Simulation summary

compound & symmetry & case & functional & remark & result \\
\hline
the gas-phase dissociation IrCp(CNMe) → Ir(CNMe) + Cp & - & CNMe: methyl isocyanide & B2GP-PLYP-D3(BJ)//ωB97X-D3(BJ) & not checked against measurements; a ground state's spin is unsure & energy required to break the bond at T = 0 K 3.22 eV \\
amorphous phase of InGaZnO$_{4}$ (270 K/ps quench) & - & Zn atom (neighbours O at 1.90, 1.97 and 2.10 Å; H at 1.62 Å; nearest metal Zn at 2.83 Å; 1.62 Å from the defect) at an O vacancy holding two H (charge 0; as two H on metals; the missing O was bonded to 3 Zn; nearest metals Zn at 1.6 Å, Zn at 2.1 Å, Zn at 2.3 Å, Zn at 3.1 Å and In at 3.7 Å) & HSE06 ΔSCF on r²SCAN geometries & not checked against measurements; a learned potential made the glass & Zn 2p binding energy relative to the average for zinc in the defect-free film 0.10 eV \\
amorphous phase of In-Ga-Zn-O with 2:2:1 cation stoichiometry & - & O atom (bonded to 1 In, 1 Ga and 1 Zn at 1.81 to 2.12 Å), quenched, defect-free, sample ID 3 & r²SCAN with semicore states & such values missed their lab check; a learned potential made the glass & ¹⁷O NMR quadrupolar coupling parameter C_Q 4.98 MHz \\
a free-standing (001) film of 6 cation layers cut from polar orthorhombic (Pca21) HfO2 & - & polar axis c, 1×2 cell, with 2 × (OH⁻ added on the positive face and H⁺ added on the negative face), doped with 1 Zr for Hf per 52 Å² cell, dopants in the outermost cation layer at the polarization's positive face & r²SCAN+rVV10 & this method missed its lab check & segregation energy from the film's middle (negative if favorable) -0.102 eV per Zr \\
1,2,4-triazole adsorbed on amorphous Si2N2O with 1.7 NH2, 3.4 OH and 3.4 NH per nm² & - & associative (non-dissociative) adsorption at 0.85 nm⁻² & r²SCAN+rVV10 & one small patch, and a learned potential made the glass; the surface is metastable, as it has a lower form & Q$_{Bader}$(adsorbate), net 0.03 e; adsorption-induced vacuum level shift 0.31 eV \\
bare W(100) slab & - & one impact of a neutral 25 eV He atom, incident along the normal, on a line that passes 0.53 Å from W at the top and 1.73 Å from W 1.5 Å below the top, slab at 0 K & r²SCAN molecular dynamics & one trajectory, not a mean & kinetic energy of the remaining atoms at the end of the simulation (93 fs) 0.47 eV; potential-energy increase ΔE$_{p}$ in the final frame, at 93 fs 0.78 eV; energy dissipated by the damping representing the surrounding solid by the end of the 93 fs run 0.02 eV \\
an O vacancy near the interface of Al2O3 on Ga-terminated GaAs(001) & - & 0.1 Å into the amorphous Al2O3 from interface 1, the upper cation-terminated (001) face of GaAs against Al2O3, total charge +1, reaction: H in the O vacancy → the vacancy + H on a nearby anion & r2SCAN meta-GGA & one path at one site in one model; not checked against measurements & forward reaction barrier 1.42 eV \\
additional strontium atom in the amorphous InGaZnO$_{4}$ matrix & - & q = +2, E$_{F}$ = E$_{g}$/2 above the VBM, average of the lowest-energy sites of all cells & HSE06 on r²SCAN geometries & not checked against measurements; a learned potential made the glass & solution energy with a gas-phase Sr atom as reference -7.53 eV \\
HCN_ads → CH_ads + N_ads on aluminum-terminated Al$_{3}$Ta(110) & - & - & harmonic transition-state theory on r²SCAN+rVV10//rev-vdW-DF2 & the same calculation in rev-vdW-DF2 missed its lab check on barriers & log10 of the forward rate constant in s⁻¹ at 200 °C 6.7; log10 of the forward rate constant in s⁻¹ at 300 °C 7.9; log10 of the forward rate constant in s⁻¹ at 400 °C 8.7; log10 k$_{b}$ (s⁻¹ per site, unit coverages) at 300 °C 3.7; log10 of the reactive sticking coefficient at 300 °C 0.0 \\
a-Si$_{3}$N$_{4}$ with 4.3 NH$_{2}$/nm² and 4.3 NH/nm² & - & reaction MoOF4 → MoOF3* + F* (opening one of the surface's Si-N bonds), 1.16 nm² surface unit cell, gas-phase pressure of 10 Pa & transition-state theory on rev-vdW-DF2//r²SCAN+rVV10 & this method missed its lab check on sticking probabilities; an electron probably moves on adsorption; its edge-sharing tetrahedra may be unusually reactive; one patch of a glass that a learned potential made; the product can fall back, so it assumes a further step that takes 1 s; the slab has a lower form & log10 of net reaction events per site per second at 150 °C, disregarding competing reactions 1.7; log10 of net reaction events per site per second at 250 °C, disregarding competing reactions 0.3; log10 of net reaction events per site per second at 350 °C, disregarding competing reactions -1.8; log10 of net reaction events per site per second at 450 °C, disregarding competing reactions -3.3 \\
free-standing defect-free H-phase WSe$_{2}$ monolayer with one Ir adatom, at 6% biaxial tensile strain & - & - & r²SCAN+rVV10 & not checked against measurements; a trap on the path costs more to leave & through-plane migration barrier across the sheet from the landing site 0.70 eV \\
Ru monomer at a close-packed step on Mo(110) & - & - & r²SCAN+rVV10 & this method missed its lab check on metal adatoms; the slab's magnetism may be an artefact & E$_{ads}$ at the step foot (vs. free atom, negative = bound) -6.469 eV \\
Al in hcp Ru at the symmetric tilt grain boundary with boundary plane (11-24) and rotation axis [1-100] & - & Ru-site substitution at the loosest site, GB area per solute 0.65 nm² & r2SCAN meta-GGA & this method missed its lab check & segregation energy ΔE$_{seg}$ from a bulk Ru substitutional site (negative if bound) -0.48 eV \\
NiSi & Pnma & Cu on Si's site & RPBE + defect scattering theory & not checked against measurements & Δρ$_{0}$,avg/c in the dilute limit 6.06 μΩ cm per at.% \\
interstitial vanadium inside the layer in free-standing monolayer 2H-MoSe2 & - & - & HSE06 hybrid DFT & a charge is only barely stable & most positive stable charge state 1 e; smallest stable q (signed) -1 e \\
2H-Se$_{2}$W & - & C in an interstitial position, μ$_{i}$ = μ$_{i}$(pure element) for every species & HSE06 hybrid DFT & a lower state may be missing; not checked against measurements & formation energy with the Fermi level at midgap 3.73 eV; most stable charge state with the Fermi level at midgap 0.00 e; energy of formation for net charge 0 with the electron chemical potential at the VBM 3.73 eV; energy of formation for net charge -1 with the electron chemical potential at the VBM 4.54 eV; energy of formation for net charge -2 with the electron chemical potential at the VBM 5.72 eV \\
H interstitial in amorphous In-Ga-O (In:Ga = 1:2) & - & averaged over sites & HSE06 + transition-state theory with r²SCAN prefactors & a learned potential made the glass; not checked against measurements; in r2SCAN it would probably ionise first at some sites & log10 of the jump rate in Hz at 100 °C, lowest-barrier H hop between metal neighbours, charge state -1 0.9; log10 of the jump rate in Hz at 250 °C, lowest-barrier H hop between metal neighbours, charge state -1 4.4; log10 of the jump rate in Hz at 400 °C, lowest-barrier H hop between metal neighbours, charge state -1 6.3 \\
a-SiO$_{2}$ slab with 4.1 surface OH per nm² & - & tricarbonyl(trimethylenemethane)ruthenium adsorbed on a full inhibitor layer of acetic acid (bound by AcOH + OH* → C2H3O2* + H2O; 3.4 per nm²), less one molecule per cell,, 1.45 nm² surface unit cell, gas-phase pressure of 10 Pa & transition-state theory on optB88-vdW//r²SCAN+rVV10 & not checked against measurements; one patch of a glass that a learned potential made; the slab has a lower form; with estimated vibrations & lg θ$_{eq}$ for molecular adsorption at 250 °C, with no reactions considered -6.8 \\
monoclinic HfO$_{2}$ & P2$_{1}$/c, No. 14 & baddeleyite-type, a < b < c setting, β = 100°, relaxed (pure) shear on the (110)[001] slip system & GGA-PBEsol & the same calculation in r2SCAN missed its lab check & ideal shear strength τ$_{max}$ (first peak of true stress vs. strain) 12.4 GPa \\
a free-standing (111) film of 5 cation layers cut from cubic (fluorite, Fm-3m) CeO2 & - & with 3 H2O taken up on each face per 51 Å² cell & r²SCAN+rVV10 & not checked against measurements & energy relative to the bulk cubic (fluorite, Fm-3m) phase and free H2O at 0 K 93.7 meV per cation \\
TiN(001)/monoclinic ZrO$_{2}$(010)/TiN(001) capacitor with excess oxygen (5.5 atoms/nm²) & - & Ti atom (bonded to 5 N at 1.96 to 2.16 Å and 1 O at 2.16 Å; bonded to the added O; 2.2 Å into the electrode from the electrode's outer plane) at O on N's site (4.3 Å into the electrode from the electrode's outer plane) in a stack & r²SCAN ΔSCF & atoms' shifts narrowly missed their lab check; one small model of the interface & ΔE$_{B}$(Ti 2p) relative to the same atom in the defect-free system 0.11 eV \\
rutile GeO$_{2}$ & - & Ge vacancy, charge -1, spin 1/2, about Cs symmetry, nucleus: O with 2 Ge at 1.76 to 1.77 Å, 2.24 Å from the atom with the most spin, mean of 2 alike & HSE06 hybrid DFT & the state is in doubt & isotropic hyperfine interaction with the oxygen-17 nucleus -46.4 MHz; electron–nuclear dipolar coupling constant T for ¹⁷O (A∥ = A$_{iso}$ + 2T) -7.95 MHz; ¹⁷O quadrupolar coupling constant C$_{Q}$ -6.94 MHz; asymmetry of the EFG tensor 0.87; Voronoi spin population of the atom 0.045 electrons; spin-up minus spin-down s occupation in the atom's PAW sphere 0.006 electrons \\
2H-WS2 & P63/mmc & C on S's site next to interstitial H, 2H polytype, at the measured lattice, charge -1, C3v symmetry, local vibrational mode: the highest of 4, mainly a stretch of C-H & GGA-PBEsol & - & harmonic wavenumber 3006 cm^-1 \\
gas-phase dissociative ionization e⁻ + Nb(vinyl)F4 → Nb(vinyl)F3⁺ (rearranged) + F + 2 e⁻ & - & - & PBE0-D3(BJ)//ωB97X-D3(BJ) & not checked against measurements & thermochemical onset at 0 K 12.59 eV \\
hydroxylated α-Al$_{2}$O$_{3}$(0001) with a bridging OH density of 15.3 nm⁻² & - & band of the O-H stretch of OH bonded to two Al (the lower in wavenumber of 2 such; 2 modes per cell) at the reacting site before the step O-H* + Hf(MeCp)2Me(OMe) → O-Hf(MeCp)2(OMe)* + CH4, supercell cross-section 1.4 nm² & GGA-PBEsol & not checked against measurements & IR band intensity per simulation cell (electric field along the surface normal) 14 km/mol \\
In-Ga-O in the amorphous phase (In:Ga at. ratio 3:1) & - & O atom (bonded to 1 In and 2 Ga; 2.63 Å from the defect) at an O vacancy (charge 0; the missing O was bonded to 1 In and 2 Ga; nearest metals Ga at 1.5 Å, In at 1.9 Å, Ga at 2.4 Å, Ga at 2.7 Å and Ga at 3.5 Å) & LAK on r²SCAN geometries & such values missed their lab check; a learned potential made the glass & ¹⁷O NMR quadrupolar coupling parameter C_Q 4.73 MHz \\
H$_{2}$O adsorbate on the clean (100) surface of copper & - & associative (non-dissociative) adsorption at 0.99 nm⁻² & vdW-DF2 & - & minimum O-Cu distance between adsorbate O and surface Cu 2.38 Å \\
beta-Ga$_{2}$O$_{3}$ & - & N in an interstitial position, charge 0, spin 1/2, about C1 symmetry, nucleus: N with 1 O at 1.32 Å and 2 Ga at 1.89 to 1.94 Å, part of the defect and with the most spin & HSE06 hybrid DFT & - & p contribution to the site's PAW-sphere spin magnetisation 0.451 electrons \\
bare wurtzite ZnO(10-10) & - & etch step COF2(g) → COF (on 1 O and 1 Zn) + F (on 2 Zn) (COF2 breaking its C-F bond), 1.34 nm² cell & r²SCAN+rVV10 & the saddle covers only a later part of the step & ΔE$_{ZPE}$ of the transition state vs. separated reactants 0.02 eV \\
α-GeSe & Pnma & La on Ge's site, with the pure elements as reservoirs & HSE06 hybrid DFT & a hybrid suits this metal reservoir poorly; not checked against measurements & formation energy with the Fermi level at midgap -4.20 eV; most stable charge state with the Fermi level at midgap 1 e; energy of formation for net charge +1 with the electron chemical potential at the VBM -4.88 eV \\
the reaction Al(CH3CH(CH2)CH3)2(Cp)* → Al(CH3CH(CH2)CH3)(Cp)* + CH3CH(CH2)CH3* on Al-terminated θ-CuAl2(001) & - & - & harmonic transition-state theory on r²SCAN+rVV10//rev-vdW-DF2 & the same calculation in rev-vdW-DF2 missed its lab check on barriers; a bond is so stretched that an adsorbate may be little more than its pieces & log10 k$_{b}$ (s⁻¹ per site, unit coverages) at 300 °C 6.9 \\
gaseous PtF5 & - & - & ωB97X-D3(BJ) & - & molecular dipole moment 1.74 D \\